Simulation summary

Compound & Symmetry & System & Method & Remark & Result \\
\hline
CsFeI3 & P63/mmc & spins ferromagnetic & HISS & - & maximum site-projected spin moment 3.738 μ_B \\
RhFe$_{7}$ & Fm$\bar{3}$m, no. 225 & on the lattice of RhNi7 & r²SCAN & - & mean nearest-neighbour (NN) spacing 2.500 Å; ⟨d⟩ from the Fe site to its 12 NNs 2.500 Å \\
ZrSnS$_{4}$ & P$\bar{4}$m2, no. 115 & - & HSE06 & - & calculated lowest direct bandgap 1.808 eV \\
RhAl$_{5}$ & P$\bar{3}$m1, no. 164 & - & PBEsol & - & volume 15 A^3/atom \\
α-CdSO4 & - & - & PBE0@PBE & - & calculated bandgap energy 6.0 eV \\
Al$_{3}$In$_{3}$Sb$_{4}$As$_{2}$ & P3m1, no. 156 & - & PBEsol & without LO-TO splitting & highest optical phonon frequency at Γ 338 1/cm \\
CuSiS$_{2}$Se & C2/m, no. 12 & +3.6% biaxial strain in the (001) plane & r2SCAN+rVV10 & - & length of lattice vector a 13.19 Å; b lattice parameter 3.510 Å; c 9.316 Å; theoretical density 3.638 g cm⁻³; mean nearest-neighbour (NN) spacing 2.205 Å; minimum distance from Se to its nearest neighbors 2.280 Å \\
Li$_{2}$CaPbCl$_{6}$ & R3, no. 146 & - & LDA & - & hole effective mass m$_{h}$* harmonically averaged over directions 2.372 mₑ \\